Relaxed structures from a DFT study of the Ga vacancy at the perfect basal screw dislocation in GaN (P63mc)

They can include metastable forms and reference structures, such as a clean host or a free molecule. Learned potentials proposed many of the starting structures, and made any amorphous part.

The defect in the dipole's cell (Ga287N288, charge +1), relaxed in r2SCAN:
575
Lattice="16.6421 -15.5336 1.5917 16.5744 15.5336 -1.592 0 0 12.7345" pbc="T T T"
N 23.268 7.445 -0.745
Ga 10.373 8.062 -0.582
Ga 21.43 8.097 -0.558
N 21.414 4.897 -0.475
N 21.438 10.044 -0.511
Ga 12.216 5.49 -0.41
Ga 17.72 5.52 -0.36
N 12.214 7.438 -0.449
N 17.737 7.464 -0.427
Ga 15.895 8.092 -0.395
N 15.906 10.039 -0.373
Ga 12.224 10.655 -0.429
Ga 17.744 10.681 -0.39
N 15.89 4.867 -0.331
N 17.746 12.629 -0.302
N 12.195 2.259 -0.198
N 17.673 2.277 -0.187
Ga 15.849 2.919 -0.175
Ga 15.912 13.263 -0.25
Ga 17.697 0.328 0.047
N 15.886 -0.323 0.102
Ga 12.229 0.314 0.16
N 3.871 2.276 0.226
Ga 29.769 2.918 0.228
N 17.755 -2.906 0.305
Ga 15.915 -2.272 0.277
N 12.24 -2.921 0.37
Ga 21.487 -2.262 0.402
N 10.422 -0.326 0.364
N 26.004 2.232 0.361
Ga 10.409 -2.269 0.516
N 10.401 -5.499 0.631
Ga 7.608 2.902 0.575
N 7.61 4.851 0.634
Ga 26.047 5.491 0.59
Ga 23.316 -4.832 0.738
N 23.32 -2.867 0.771
Ga 24.195 2.878 0.822
Ga 24.203 8.094 0.83
Ga 6.702 -4.847 0.911
N 24.209 4.835 0.858
N 27.031 -5.527 1.018
N 6.692 -2.895 0.953
Ga 9.439 5.483 0.986
N 9.43 7.435 0.992
N 20.496 7.475 1.049
Ga 20.478 5.538 1.121
Ga 20.506 10.683 1.102
Ga 4.858 -2.27 1.177
Ga 27.054 -2.289 1.212
N 9.39 2.245 1.243
N 13.14 4.855 1.202
N 18.65 4.882 1.23
N 14.977 7.452 1.197
Ga 13.137 8.079 1.151
Ga 18.655 8.105 1.159
N 13.147 10.027 1.165
N 18.666 10.05 1.192
Ga 14.982 10.673 1.223
N 28.885 -2.932 1.286
Ga 6.645 0.352 1.325
N 20.437 2.296 1.262
Ga 14.971 5.503 1.253
N 14.989 12.622 1.326
Ga 18.665 13.268 1.299
N 4.843 -0.321 1.406
N 14.946 2.268 1.433
Ga 13.116 2.909 1.387
Ga 18.603 2.935 1.363
N 27.108 -0.346 1.456
N 32.569 -0.322 1.526
Ga 1.174 0.33 1.518
Ga 28.901 0.313 1.528
N 18.653 -0.315 1.641
Ga 20.446 0.359 1.554
Ga 14.973 0.319 1.678
N 15.025 -13.26 1.753
Ga 18.694 -12.608 1.772
N 13.156 -0.327 1.768
N 28.83 2.266 1.801
N 18.703 -10.657 1.925
Ga 15.022 -10.027 1.928
N 14.998 -2.913 1.885
Ga 13.161 -2.274 1.936
Ga 18.69 -2.268 1.878
Ga 9.441 0.316 1.949
Ga 4.798 2.928 1.857
Ga 26.992 2.895 1.938
N 13.184 -10.671 1.985
Ga 20.538 -10.015 2.015
N 15.007 -8.079 1.991
Ga 13.167 -7.447 2.05
Ga 18.697 -7.433 2.015
N 18.701 -5.483 1.994
Ga 15.004 -4.86 1.981
N 20.539 -2.884 2.001
N 6.591 2.242 2.041
N 20.536 -8.065 2.113
N 13.167 -5.501 2.059
Ga 20.54 -4.843 2.078
N 9.461 -2.905 2.149
N 26.992 4.846 2.14
N 9.462 -8.093 2.205
Ga 9.472 -4.852 2.235
Ga 6.661 5.488 2.215
Ga 24.237 -7.445 2.346
N 24.25 -5.485 2.347
Ga 24.305 -2.288 2.435
N 23.269 7.45 2.437
N 7.635 -5.491 2.479
Ga 7.641 -2.255 2.535
N 24.518 -0.425 2.469
N 23.167 2.333 2.453
Ga 23.27 5.503 2.468
Ga 26.103 -4.891 2.603
N 10.383 4.846 2.613
Ga 10.372 8.063 2.6
Ga 21.432 8.102 2.627
N 21.417 4.909 2.705
N 12.213 7.44 2.735
N 21.439 10.048 2.674
N 26.121 -2.96 2.751
N 3.926 -2.901 2.768
N 7.689 -0.314 2.759
Ga 10.369 2.902 2.833
Ga 21.352 2.982 2.803
Ga 12.216 5.491 2.774
Ga 17.726 5.516 2.823
N 17.737 7.463 2.758
Ga 15.895 8.093 2.789
N 15.903 10.042 2.812
Ga 12.22 10.659 2.754
Ga 17.74 10.685 2.796
Ga 29.796 -2.278 2.907
Ga 23.042 0.479 2.85
N 15.896 4.865 2.853
N 17.738 12.633 2.884
Ga 15.901 13.265 2.935
N 12.194 2.259 2.988
N 17.707 2.277 2.98
Ga 15.872 2.915 3.002
N 2.088 -0.317 3.085
N 29.814 -0.329 3.107
Ga 3.91 0.341 3.05
Ga 26.134 0.29 3.091
Ga 31.636 0.321 3.129
N 21.379 -0.299 3.21
Ga 17.729 0.328 3.22
N 17.777 -13.257 3.342
N 15.91 -0.32 3.276
Ga 12.23 0.314 3.346
Ga 15.951 -12.614 3.355
N 3.867 2.276 3.41
Ga 29.781 2.915 3.388
N 15.944 -10.666 3.506
Ga 17.78 -10.021 3.521
N 17.763 -2.902 3.478
Ga 15.921 -2.27 3.456
N 10.423 -0.325 3.55
N 26.04 2.25 3.531
N 21.463 -10.655 3.608
Ga 12.254 -10.033 3.594
N 12.238 -8.085 3.647
N 17.772 -8.072 3.597
Ga 15.932 -7.441 3.581
N 15.931 -5.492 3.574
Ga 17.768 -4.852 3.572
N 12.24 -2.919 3.555
Ga 21.483 -2.262 3.598
Ga 21.466 -7.436 3.72
N 21.476 -5.48 3.694
Ga 12.242 -4.864 3.655
Ga 10.41 -2.268 3.7
Ga 10.401 -7.444 3.781
N 10.402 -5.496 3.813
Ga 7.606 2.904 3.759
N 7.609 4.854 3.818
Ga 26.062 5.506 3.761
N 23.3 -8.091 3.909
Ga 23.313 -4.839 3.924
Ga 24.234 2.915 3.937
N 23.307 -2.877 3.997
N 24.225 4.86 4.032
Ga 24.206 8.095 4.011
Ga 6.702 -4.843 4.096
N 6.692 -2.892 4.137
N 27.028 -5.526 4.205
Ga 9.441 5.479 4.169
N 9.433 7.431 4.176
N 20.499 7.475 4.234
Ga 20.485 5.538 4.305
Ga 13.136 8.081 4.334
Ga 18.657 8.103 4.343
Ga 20.508 10.682 4.286
Ga 4.858 -2.269 4.36
Ga 27.037 -2.291 4.389
N 9.388 2.246 4.427
N 20.458 2.294 4.445
N 13.142 4.854 4.385
N 18.657 4.879 4.414
Ga 14.974 5.501 4.435
N 14.977 7.451 4.381
N 13.142 10.032 4.351
N 18.667 10.049 4.374
Ga 14.979 10.675 4.408
N 28.873 -2.926 4.473
Ga 6.646 0.352 4.508
Ga 18.623 2.93 4.544
N 14.975 12.626 4.514
Ga 18.666 13.268 4.481
N 4.843 -0.32 4.59
N 14.957 2.267 4.609
Ga 13.124 2.907 4.567
N 27.079 -0.344 4.664
N 32.541 -0.319 4.71
Ga 1.157 0.328 4.702
Ga 28.887 0.311 4.713
N 18.653 -0.315 4.827
Ga 20.454 0.354 4.786
N 15.031 -13.263 4.929
N 13.167 -0.325 4.949
Ga 14.988 0.318 4.857
Ga 18.689 -12.611 4.958
N 28.876 2.263 4.969
Ga 4.798 2.929 5.041
N 18.698 -10.661 5.109
Ga 15.023 -10.027 5.109
N 15.003 -2.911 5.066
Ga 13.166 -2.273 5.118
Ga 18.682 -2.267 5.061
Ga 9.441 0.316 5.133
Ga 27.07 2.916 5.063
N 13.186 -10.671 5.161
Ga 20.534 -10.021 5.197
N 15.01 -8.079 5.173
Ga 13.171 -7.445 5.23
Ga 18.692 -7.437 5.197
N 13.169 -5.499 5.241
N 18.692 -5.487 5.177
Ga 15.007 -4.859 5.163
N 20.522 -2.897 5.178
N 6.591 2.243 5.225
N 20.531 -8.074 5.291
Ga 20.528 -4.853 5.257
N 9.461 -2.905 5.333
N 27.006 4.862 5.314
N 9.468 -8.081 5.387
Ga 9.473 -4.852 5.418
Ga 6.661 5.489 5.402
Ga 24.239 -7.465 5.522
N 24.252 -5.51 5.522
Ga 24.285 -2.262 5.645
N 23.218 2.327 5.564
Ga 23.277 5.507 5.642
N 23.275 7.449 5.621
N 7.635 -5.49 5.663
Ga 7.641 -2.255 5.72
Ga 26.096 -4.889 5.783
N 10.384 4.847 5.798
Ga 10.372 8.061 5.782
Ga 21.433 8.095 5.814
N 26.104 -2.955 5.938
N 7.688 -0.314 5.943
N 21.432 4.908 5.889
N 12.211 7.44 5.917
N 17.739 7.458 5.941
N 21.439 10.042 5.859
Ga 12.217 10.665 5.939
N 3.926 -2.902 5.952
Ga 10.371 2.902 6.016
Ga 21.399 2.979 5.974
N 15.899 4.863 6.036
Ga 12.216 5.491 5.956
Ga 17.731 5.511 6.006
Ga 15.898 8.091 5.972
N 15.906 10.039 5.992
Ga 17.744 10.681 5.979
Ga 29.779 -2.277 6.095
N 24.478 -0.474 6.143
N 17.743 12.63 6.066
Ga 15.908 13.265 6.115
Ga 3.909 0.341 6.231
N 12.196 2.258 6.167
N 17.709 2.271 6.154
Ga 15.875 2.913 6.182
N 2.088 -0.317 6.262
N 29.774 -0.325 6.313
Ga 26.146 0.299 6.301
Ga 31.615 0.32 6.322
N 21.356 -0.322 6.411
Ga 17.741 0.321 6.413
Ga 23.03 0.554 6.435
N 17.767 -13.259 6.529
Ga 15.938 -12.619 6.542
N 15.914 -0.32 6.462
Ga 12.232 0.313 6.526
Ga 15.922 -2.269 6.641
N 3.866 2.276 6.594
Ga 29.763 2.909 6.59
N 15.939 -10.669 6.691
Ga 17.776 -10.024 6.705
N 12.242 -2.919 6.736
N 17.761 -2.903 6.664
N 10.424 -0.326 6.731
N 26.199 2.256 6.655
N 21.462 -10.654 6.793
Ga 12.268 -10.026 6.774
N 12.244 -8.08 6.831
N 17.77 -8.075 6.782
Ga 15.931 -7.442 6.766
N 15.93 -5.493 6.759
Ga 12.245 -4.863 6.838
Ga 17.768 -4.852 6.759
Ga 21.442 -2.268 6.777
Ga 21.452 -7.457 6.902
N 21.447 -5.507 6.875
Ga 10.411 -2.268 6.883
Ga 7.607 2.904 6.942
Ga 24.469 2.97 6.862
Ga 26.092 5.52 6.947
Ga 10.407 -7.439 6.962
N 10.404 -5.494 6.997
N 7.61 4.855 7.002
N 23.299 -8.086 7.096
Ga 23.28 -4.922 7.077
N 23.255 -2.963 7.142
N 24.248 4.838 7.209
Ga 24.206 8.086 7.2
Ga 6.703 -4.847 7.282
N 6.692 -2.895 7.322
N 27.024 -5.52 7.388
Ga 9.44 5.482 7.353
N 9.43 7.438 7.359
N 20.502 7.455 7.421
Ga 4.859 -2.27 7.544
Ga 20.493 5.512 7.493
Ga 13.137 8.08 7.515
Ga 18.661 8.096 7.526
N 13.147 10.03 7.527
Ga 20.509 10.68 7.47
Ga 27.011 -2.275 7.573
N 9.39 2.246 7.609
N 20.466 2.262 7.615
N 13.141 4.855 7.567
N 18.661 4.866 7.599
Ga 14.973 5.5 7.616
N 14.977 7.45 7.562
N 18.67 10.042 7.557
Ga 14.985 10.672 7.589
N 28.846 -2.912 7.666
Ga 6.646 0.352 7.69
Ga 13.122 2.907 7.748
Ga 18.622 2.912 7.716
N 14.989 12.621 7.692
Ga 18.668 13.267 7.664
N 4.843 -0.32 7.771
N 14.954 2.266 7.787
N 32.556 -0.32 7.881
Ga 1.165 0.329 7.879
Ga 28.872 0.316 7.939
N 18.656 -0.314 8.025
N 27.005 -0.322 7.95
Ga 14.981 0.317 8.035
Ga 20.511 0.3 8.048
N 15.017 -13.264 8.124
Ga 18.687 -12.611 8.141
N 13.161 -0.326 8.13
N 23.507 1.682 8.101
N 15.001 -2.912 8.249
N 28.837 2.264 8.191
Ga 4.798 2.929 8.225
N 18.696 -10.662 8.293
Ga 15.02 -10.031 8.295
Ga 15.006 -4.859 8.347
Ga 13.165 -2.274 8.301
Ga 18.68 -2.264 8.251
Ga 9.441 0.316 8.316
Ga 27.019 2.916 8.308
N 13.18 -10.676 8.351
Ga 20.532 -10.024 8.385
N 15.008 -8.082 8.358
Ga 13.171 -7.444 8.417
Ga 18.69 -7.439 8.383
N 13.168 -5.499 8.426
N 18.692 -5.49 8.363
N 20.516 -2.903 8.367
N 6.592 2.243 8.408
N 20.528 -8.078 8.483
Ga 20.528 -4.848 8.45
N 9.461 -2.907 8.516
N 26.996 4.85 8.516
N 9.474 -8.08 8.571
Ga 9.473 -4.854 8.603
Ga 6.662 5.49 8.586
Ga 24.235 -7.459 8.715
N 24.241 -5.482 8.72
N 7.635 -5.498 8.849
Ga 24.211 -2.632 8.754
Ga 23.275 5.458 8.837
N 23.271 7.413 8.801
Ga 7.641 -2.255 8.903
Ga 26.106 -4.913 8.974
N 10.384 4.848 8.98
Ga 10.373 8.063 8.969
Ga 21.437 8.089 8.993
N 21.442 10.037 9.04
N 3.928 -2.904 9.135
N 26.065 -2.92 9.12
N 7.688 -0.314 9.125
N 23.028 2.215 9.122
N 21.427 4.833 9.083
Ga 12.216 5.491 9.139
N 12.213 7.442 9.1
N 17.737 7.456 9.122
Ga 12.23 10.654 9.122
Ga 10.37 2.902 9.198
N 15.893 4.863 9.217
Ga 17.725 5.509 9.184
Ga 15.897 8.089 9.154
N 15.908 10.037 9.175
Ga 17.745 10.679 9.161
N 17.747 12.628 9.248
Ga 29.8 -2.276 9.274
N 17.699 2.273 9.34
Ga 21.182 2.904 9.251
Ga 15.913 13.264 9.298
N 2.091 -0.317 9.443
Ga 3.911 0.341 9.414
N 12.196 2.258 9.35
Ga 15.866 2.913 9.362
N 29.834 -0.327 9.478
Ga 31.652 0.324 9.494
N 15.893 -0.322 9.644
Ga 17.712 0.32 9.584
Ga 26.259 0.365 9.643
N 17.768 -13.259 9.713
Ga 15.941 -12.616 9.726
N 21.408 -0.313 9.654
Ga 12.23 0.313 9.709
Ga 15.918 -2.272 9.826
N 3.868 2.276 9.777
Ga 29.769 2.919 9.782
N 15.939 -10.668 9.876
Ga 17.776 -10.023 9.89
N 15.928 -5.495 9.943
Ga 17.765 -4.855 9.942
N 12.241 -2.919 9.92
N 17.756 -2.908 9.85
N 10.423 -0.326 9.914
N 26.005 2.258 9.912
N 21.463 -10.654 9.979
Ga 12.265 -10.031 9.965
N 12.241 -8.085 10.015
N 17.77 -8.075 9.969
Ga 15.93 -7.443 9.95
Ga 12.244 -4.863 10.023
Ga 21.443 -2.2 9.962
Ga 21.455 -7.449 10.089
N 21.455 -5.498 10.065
Ga 10.41 -2.269 10.067
Ga 7.608 2.904 10.126
Ga 26.065 5.5 10.14
Ga 10.405 -7.441 10.155
N 10.403 -5.496 10.182
N 7.61 4.854 10.185
N 23.299 -8.086 10.282
Ga 23.279 -4.893 10.317
N 23.266 -2.91 10.346
N 24.224 4.853 10.419
Ga 24.202 8.08 10.378
Ga 6.703 -4.846 10.464
N 6.692 -2.896 10.505
Ga 24.241 2.93 10.473
Ga 9.441 5.481 10.536
N 9.434 7.435 10.542
N 27.03 -5.516 10.569
N 20.5 7.459 10.596
Ga 4.859 -2.27 10.727
Ga 20.481 5.522 10.675
N 14.978 7.45 10.746
Ga 13.138 8.077 10.702
Ga 18.657 8.097 10.706
N 13.15 10.025 10.714
N 18.669 10.043 10.741
Ga 20.508 10.68 10.651
N 28.883 -2.934 10.836
Ga 27.064 -2.282 10.783
N 9.39 2.246 10.793
N 13.139 4.855 10.751
N 18.644 4.88 10.783
Ga 14.972 5.501 10.8
Ga 14.987 10.67 10.773
Ga 18.668 13.267 10.848
Ga 6.646 0.352 10.874
N 20.361 2.279 10.873
Ga 13.119 2.907 10.932
Ga 18.554 2.934 10.935
N 14.997 12.618 10.875
N 4.844 -0.321 10.955
N 14.952 2.268 10.974
N 27.198 -0.354 11.089
N 32.566 -0.32 11.067
Ga 1.174 0.33 11.064
Ga 20.392 0.316 11.1
Ga 28.972 0.321 11.113
N 18.594 -0.326 11.217
Ga 14.975 0.318 11.223
N 15.022 -13.261 11.308
Ga 18.69 -12.609 11.324
N 13.157 -0.326 11.316
N 14.999 -2.913 11.435
Ga 18.676 -2.274 11.436
N 28.832 2.27 11.364
Ga 4.8 2.929 11.408
N 13.183 -10.671 11.538
N 18.699 -10.659 11.477
Ga 15.022 -10.027 11.48
N 15.008 -8.08 11.543
N 18.692 -5.487 11.547
Ga 15.005 -4.861 11.532
Ga 13.163 -2.274 11.486
Ga 9.441 0.316 11.499
Ga 27.003 2.901 11.535
Ga 20.535 -10.019 11.57
Ga 13.168 -7.447 11.602
Ga 18.693 -7.436 11.567
N 13.167 -5.501 11.61
Ga 20.527 -4.842 11.635
N 20.52 -2.896 11.561
N 6.593 2.242 11.591
N 20.532 -8.07 11.669
N 9.46 -2.908 11.7
N 24.585 -0.406 11.658
N 26.99 4.842 11.7
N 9.468 -8.091 11.756
Ga 9.471 -4.855 11.787
Ga 6.663 5.49 11.77
Ga 24.239 -7.457 11.903
N 24.252 -5.498 11.903
Ga 24.313 -2.278 11.941
N 7.634 -5.502 12.028
Ga 23.018 0.427 12.037
N 23.163 2.323 12.023
Ga 23.263 5.501 12.036
Ga 7.641 -2.255 12.087
Ga 26.102 -4.888 12.159
N 10.383 4.847 12.165
N 26.12 -2.953 12.303
N 3.928 -2.904 12.318
N 7.688 -0.315 12.309
Ga 10.37 2.903 12.383
Ga 21.338 2.967 12.368
Ga 29.807 -2.281 12.461
N 2.093 -0.318 12.63
Ga 3.913 0.341 12.598
N 29.858 -0.334 12.676
Ga 26.092 0.27 12.67
Ga 31.665 0.324 12.688
N 21.422 -0.301 12.752
N 17.773 -13.257 12.896
Ga 15.946 -12.614 12.91
N 15.943 -10.665 13.059
Ga 17.779 -10.021 13.074
Ga 15.931 -7.441 13.134
N 15.929 -5.494 13.127
Ga 17.766 -4.854 13.127
N 21.465 -10.654 13.161
Ga 12.257 -10.034 13.15
N 12.236 -8.087 13.199
N 17.771 -8.072 13.152
N 21.479 -5.477 13.244
Ga 12.241 -4.865 13.206
Ga 10.399 -7.446 13.338
Ga 21.468 -7.432 13.272
N 23.302 -8.089 13.466
